Simulation summary

Calculations on a neutral Cu-on-Ag antisite in AgCuO [Cmme] (24-atom supercell, elemental reference states) with LDA (remark: doubtful: it includes the strain energy of another functional's geometry) yield a formation energy E_f of -0.01 eV.

With MACE-MPA-0 (machine-learned potential), we obtain for Y₂Re₄SiGeC₂ [Amm2] a cell volume per atom of 16.0 Å^3/atom.

Calculations on corundum-type In₂O₃ with GGA-PBE yield a calculated band gap of 0.95 eV. In experiments on it, the band gap is 3.0 eV (corundum type, approximate).

Calculations on an isolated sheet of Pb₃Bi₅SbTe₁₂ with MACE-MPA-0 (machine-learned potential) (remark: doubtful: the cell and its end members may not have kept one structure) yield an enthalpy of mixing from the two-dimensional end members PbBi₂Te₄ and PbSb₂Te₄ of the same structure type of -0.894 meV atom⁻¹.

Calculations on substitutional In on the Mo site in TaMoS₂Se₂ [P6̄m2] (site fraction 1/4) with LDA (remark: doubtful: it includes the strain energy of another functional's geometry) yield a substitution energy of 4.46 eV.

Calculations on a neutral Si-on-Au antisite in SrAuSi3 [I4mm] (25-atom cell, from the pure elements) with r²SCAN (remark: doubtful) yield a formation energy E_f of 1.64 eV.

With GGA-PBE, we obtain for the (112̄0) surface of CoCu [P6̄m2] (3.7 Å thick film) a workfunction of 4.18 eV.

Calculations on MgTiNi₂Bi₂ [R3m] with GGA-PBEsol yield a Hill shear modulus of 52.49 GPa, an E_VRH of 133.5 GPa, a C11 of 167.8 GPa, a C12 of 64.80 GPa, a C13 of 61.60 GPa and a C33 of 164.3 GPa.

Calculations on Li₂Zn₂PAs [R3m] with PBE+U yield a hole effective mass (harmonic mean over directions) of 0.199 m_e.

Calculations on a neutral S vacancy (site 2 of 2) in Mo4S2Se3Te3 [P3m1] (36-atom cell) with LDA yield a total magnetization of the cell of 0.000 μB and a largest atomic spin magnetic moment of 0.000 μB.

Calculations on Mg₃ZnSi₄O₁₂ [C2] with PBE0 yield a calculated band gap of 6.78 eV.

With PBE+D3(BJ), we obtain for WMo3Te7S [Pm] a density of states within about 0.4 eV of the Fermi energy of 0.342 states/eV per atom and an energy of mixing ΔE_mix (reference states: WMo₃Te₈ and WMo₃S₈, both in space group Pm) of 26.95 meV atom⁻¹.

Calculations on the (110) surface of fluorite-type CoSi₂ [Fm3̄m] (9.4 Å thick film) with GGA-PBEsol yield a workfunction of 4.97 eV. In experiments on CoSi2 (Fm-3m), the work function is 4.4 eV (approximate mid-value of reported values).

With r²SCAN, we obtain for a (001)-oriented film of InTe (t ≈ 9 Å, outermost In atoms replaced with Cd) a density of states within about 0.2 eV of the Fermi energy of 0.366 states/eV per atom.

Calculations on the (100) surface of Li₂GeO₃ [Cmc2₁] (14.4 Å thick film) with HSE06@PBE yield an E_vac − E_VBM of 7.58 eV.

With MACE-MPA-0+D3(BJ) (machine-learned potential), we obtain for the (110) surface of NbFeSb half-Heusler (4.2 Å thick film) a surface energy γ of 2.28 J m⁻².

With GGA-PBE, we obtain for a (010)-oriented film of Ga₂Se₃ (t ≈ 12 Å, outermost Se atoms replaced with Te) an E_vac − E_VBM of 5.23 eV.

With WC, we obtain for the (110) surface of MoTi [Pm3̄m] (6.6 Å thick film) a workfunction of 4.26 eV.

With GGA-PBEsol, we obtain for a neutral Hf vacancy (next to 4 S and 2 Se) in a sheet of HfSSe (27-atom cell) a calculated widest band gap in the vicinity of the Fermi level of 1.359 eV and a calculated gap between the highest occupied and lowest unoccupied levels of 1.359 eV.

With MACE-MPA-0 (machine-learned potential), we obtain for ZnHgSTe [R3m] a formation energy per atom of -0.36 eV atom⁻¹.

Calculations on the (001) surface of Au₃Cd₂ [C2/m] (14.2 Å thick film) with GGA-PBEsol yield a density of states within about 0.2 eV of the Fermi energy of 0.258 states/eV per atom.

Calculations on Cs₄IrPtF₁₂ [P3̄m1] with r2SCANh (remark: doubtful) yield a calculated widest band gap in the vicinity of the Fermi level of 1.736 eV.

Calculations on ScInSiGeO7 [P1] with WC (remark: doubtful) yield a hole effective mass (harmonic mean over directions) of 2.165 m_e.

Calculations on Nb₈C₅N [Cmmm] with PET-OMAD-S (machine-learned potential) yield a formation energy per atom of -0.73 eV atom⁻¹.

Calculations on the (100) surface of HfVO₄ [P4̄2₁m] (9.3 Å thick film) with GGA-PBEsol (remark: doubtful) yield a density of states within about 0.2 eV of the Fermi energy of 0.202 states/eV per atom.

Calculations on Zn2Cd3S3Se2 [Cm] with PET-OMat-S (machine-learned potential) yield a cell volume per atom of 25.0 Å^3/atom.

Calculations on the (001) surface of epsilon-FeSi-type NiSi (8.9 Å thick film) with GGA-PBEsol yield a density of states within about 0.2 eV of the Fermi energy of 0.311 states/eV per atom.

Calculations on AgPt [P4/mmm] with GGA-PBEsol (remark: doubtful) yield a density of states within about 0.4 eV of the Fermi energy of 0.664 states/eV per atom.

With GGA-PBEsol, we obtain for substitutional Br on the Se site in ordered SnS₁.₅Se₀.₅ [Imm2] (site fraction 1/4) a calculated widest band gap in the vicinity of the Fermi level of 0.442 eV and a calculated gap between the highest occupied and lowest unoccupied levels of 0.000 eV.

With PW91, we obtain for a (110) film of Al (about 7 Å thick, with Fe for the outermost Al) a density of states within about 0.2 eV of the Fermi energy of 0.934 states/eV per atom, a spin polarization near EF of -43.73 % and a largest atomic spin magnetic moment of 1.262 μB.

Calculations on the (001) surface of TaW2 [Fmmm] (6.8 Å film) with GGA-PBE yield a density of states within about 0.2 eV of the Fermi energy of 0.880 states/eV per atom.

Calculations on Mg₆SSe₂Te₃ [Cm] with GGA-PBE yield a calculated band gap of 1.83 eV.